{"formula": "In6Se7", "sg": "P21/m", "case": "-2% uniaxial strain along [100]", "xc": "DFT (r2SCAN)", "energy relative to the unstrained cell [meV/atom]": 1.888, "uniaxial stress, positive in tension [GPa]": -1.139}
{"formula": "MgZn5O6", "sg": "No. 157", "case": "-1% isotropic strain within the (10-10) plane", "xc": "PBE0@PBE", "calculated smallest direct gap [eV]": 3.622}
{"formula": "Mn3Ag2Cu5", "sg": "No. 123", "case": "in the Mn3Ag2Zn5 lattice", "xc": "DFT-PBEsol", "density of states within about 0.2 eV of the Fermi level [states/eV per atom]": 0.622, "spin polarisation near the Fermi level [%]": -55.73, "largest spin moment on one atom [μB]": 3.375}
{"formula": "Ti2VCN2", "sg": "P-3m1", "case": "+1.6% uniaxial strain along [0001], other dimensions held", "xc": "PET-MAD-S 1.6 (machine-learned potential)", "energy relative to the unstrained cell [meV/atom]": 3.277, "uniaxial stress, positive in tension [GPa]": 6.891}
{"formula": "rock-salt TiC", "sg": "No. 225", "lab value": "Poisson's ratio = 0.182 (rock salt), longitudinal speed of sound = 10.12 km/s (ceramic, ultrasonic pulse-echo), transverse speed of sound = 6.1 km/s (ceramic, 96% dense, pulse-echo ultrasonic), Debye temperature = 845 K (calorimetric, per gram-atom of alloy, low-temperature heat capacity)", "xc": "DFT-PBEsol", "Poisson's ratio (Hill average)": 0.215, "longitudinal speed of sound in a polycrystal [km/s]": 10.18, "transverse speed of sound in a polycrystal [km/s]": 6.132, "elastic Debye temperature [K]": 940.6}
{"formula": "HfTeSe", "case": "ultrathin sheet", "xc": "DFT-PBEsol", "work function [eV]": 4.8}
{"formula": "Mo3ReS8", "sg": "Pmm2", "case": "-1% biaxial strain in the (010) plane", "xc": "PBE+D3(BJ)", "longest distance from Mo to its first shell of neighbours [Å]": 2.431, "strain normal to the (010) plane [%]": 0.450}
{"formula": "Si3CO8", "sg": "No. 65", "xc": "SevenNet-l3i5 (machine-learned potential)", "remark": "doubtful: it relaxed to a cell whose proportions differ from the given one's by over 8%; without LO-TO splitting", "highest zone-center phonon [cm-1]": 998}
{"formula": "BiSbSe3", "case": "sheet, +3% biaxial strain in its plane", "xc": "HSEsol", "calculated band gap [eV]": 0.7}
{"formula": "TiSiS2", "sg": "No. 25", "xc": "DFT (LDA)", "remark": "doubtful: it includes the strain energy of another functional's geometry", "formation energy [eV/atom]": -0.8}
{"formula": "Cs2LiLaCl6", "sg": "No. 225", "case": "in the Cs2LiYCl6 lattice", "xc": "DFT-PBEsol", "mean distance to the nearest neighbour [Å]": 2.730, "mean distance from the La site to its 6 nearest neighbours [Å]": 2.712}
{"formula": "Pb3S2Te", "sg": "No. 139", "xc": "HSE03", "calculated band gap [eV]": 0.3}